{"formula": "gaseous AsMe2(iPr)", "case": "name: isopropyldimethylarsine", "xc": "G0W0@ωB97X-D3(BJ)//ωB97X-D3(BJ)", "remark": "not checked against measurements", "binding energy of occupied level 12 (counted from the highest, with levels of like energy grouped) [eV]": 22.2, "binding energy of occupied level 13 (counted from the highest, with levels of like energy grouped) [eV]": 23.1, "binding energy of occupied level 14 (counted from the highest, with levels of like energy grouped) [eV]": 24.9}